Simulation summary

When TlSbO4 (Cmmm) is calculated with r2SCAN meta-GGA, the number of electrons in occupied 5p states per Sb atom is 1.1, the VBM-referenced center of mass of the occupied Sb 5p partial DOS is -4.42 eV, the number of electrons in occupied 2p states per O atom is 5.0 and the VBM-referenced center of mass of the occupied O 2p partial DOS is -2.33 eV. We ran r2SCAN meta-GGA on intermetallic PrNi (Cmcm) and found that its number of electrons in occupied 5d states per Pr atom is 2.4, its occupied Pr 5d band centre relative to E_F is -1.91 eV, its number of electrons in occupied 3d states per Ni atom is 8.9 and its occupied Ni 3d band centre relative to E_F is -1.73 eV. We ran r2SCAN meta-GGA on intermetallic V12IrSn3 (Pmmm) and found that its number of electrons in occupied 3d states per V atom is 4.0, its occupied V 3d band centre relative to E_F is -1.56 eV, its number of electrons in occupied 5d states per Ir atom is 7.8, its occupied Ir 5d band centre relative to E_F is -3.79 eV, its number of electrons in occupied 5s states per Sn atom is 1.3 and its occupied Sn 5s band centre relative to E_F is -8.67 eV. We ran r2SCAN+U on nickel manganite (Imma) and found that its number of electrons in occupied 3d states per Ni atom is 8.2, its VBM-referenced center of mass of the occupied Ni 3d partial DOS is -2.85 eV, its number of electrons in occupied 3d states per Mn atom is 5.0, its VBM-referenced center of mass of the occupied Mn 3d partial DOS is -3.76 eV, its number of electrons in occupied 2p states per O atom is 5.1 and its VBM-referenced center of mass of the occupied O 2p partial DOS is -4.02 eV. We ran r2SCAN meta-GGA on lanthanum palladium gold germanide (La2Pd3AuGe4) (P-4m2) and found that its number of electrons in occupied 5d states per La atom is 2.1, its occupied La 5d band centre relative to E_F is -2.49 eV, its number of electrons in occupied 4f states per La atom is 0.2, its occupied La 4f band centre relative to E_F is -1.90 eV, its number of electrons in occupied 4d states per Pd atom is 9.2 and its occupied Pd 4d band centre relative to E_F is -3.60 eV. When intermetallic La2Ni16Cu (R3m) is calculated with r2SCAN meta-GGA, the number of electrons in occupied 5d states per La atom is 2.5, the occupied La 5d band centre relative to E_F is -2.93 eV, the number of electrons in occupied 4f states per La atom is 0.2, the occupied La 4f band centre relative to E_F is -1.90 eV, the number of electrons in occupied 3d states per Ni atom is 8.8 and the occupied Ni 3d band centre relative to E_F is -2.06 eV. When CaMnTi(PO4)3 (Cc) is calculated with r2SCAN+U, the number of electrons in occupied 2p states per O atom is 5.1 and the VBM-referenced center of mass of the occupied O 2p partial DOS is -3.99 eV. We ran r2SCAN+rVV10 on yttrium bismuth antimonide (Y4Bi2Sb) (I-42d) and found that its number of electrons in occupied 5s states per Sb atom is 1.5, its occupied Sb 5s band centre relative to E_F is -10.00 eV, its number of electrons in occupied 5p states per Sb atom is 3.8 and its occupied Sb 5p band centre relative to E_F is -3.21 eV. We ran r2SCAN meta-GGA on zirconium rhodium carbide (Zr4RhC2) (Cmcm) and found that its number of electrons in occupied 4d states per Zr atom is 2.8, its occupied Zr 4d band centre relative to E_F is -2.35 eV, its number of electrons in occupied 4d states per Rh atom is 8.3, its occupied Rh 4d band centre relative to E_F is -2.96 eV, its number of electrons in occupied 2p states per C atom is 3.3 and its occupied C 2p band centre relative to E_F is -2.82 eV. When TlHfSe2F (P21/m) is calculated with r2SCAN+rVV10, the number of electrons in occupied 4p states per Se atom is 4.6, the VBM-referenced center of mass of the occupied Se 4p partial DOS is -2.11 eV, the number of electrons in occupied 2p states per F atom is 5.5 and the VBM-referenced center of mass of the occupied F 2p partial DOS is -5.43 eV. When intermetallic CaYRh2 (P4/mmm) is calculated with r2SCAN meta-GGA, the number of electrons in occupied 4d states per Y atom is 2.0, the occupied Y 4d band centre relative to E_F is -2.22 eV, the number of electrons in occupied 4d states per Rh atom is 8.7 and the occupied Rh 4d band centre relative to E_F is -1.92 eV. We ran r2SCAN meta-GGA on Sc4InC2S (P-6m2) and found that its number of electrons in occupied 2p states per C atom is 3.5, its occupied C 2p band centre relative to E_F is -1.91 eV, its number of electrons in occupied 3p states per S atom is 4.8 and its occupied S 3p band centre relative to E_F is -3.99 eV. When C6H20CuMnO16 (P-1) is calculated with r2SCAN+U+rVV10, the number of electrons in occupied 2p states per C atom is 2.2, the VBM-referenced center of mass of the occupied C 2p partial DOS is -6.25 eV, the number of electrons in occupied 2p states per O atom is 4.9 and the VBM-referenced center of mass of the occupied O 2p partial DOS is -4.59 eV. When intermetallic YCoNi2Ga4 (R-3m) is calculated with r2SCAN meta-GGA, the number of electrons in occupied 4d states per Y atom is 2.1, the occupied Y 4d band centre relative to E_F is -2.20 eV, the number of electrons in occupied 3d states per Co atom is 7.9, the occupied Co 3d band centre relative to E_F is -2.22 eV, the number of electrons in occupied 3d states per Ni atom is 8.9 and the occupied Ni 3d band centre relative to E_F is -2.11 eV. We ran r2SCAN meta-GGA on intermetallic Ca3GaAlSn2 (Imm2) and found that its number of electrons in occupied 5s states per Sn atom is 1.5, its occupied Sn 5s band centre relative to E_F is -7.56 eV, its number of electrons in occupied 5p states per Sn atom is 3.7 and its occupied Sn 5p band centre relative to E_F is -2.19 eV. When cesium neptunium fluoride (Cs5Np2F12) (P-1) is calculated with r2SCAN+U, the number of electrons in occupied 5p states per Cs atom is 5.9, the occupied Cs 5p band centre relative to E_F is -9.20 eV, the number of electrons in occupied 6d states per Np atom is 1.1, the occupied Np 6d band centre relative to E_F is -6.14 eV, the number of electrons in occupied 5f states per Np atom is 3.8 and the occupied Np 5f band centre relative to E_F is -1.48 eV.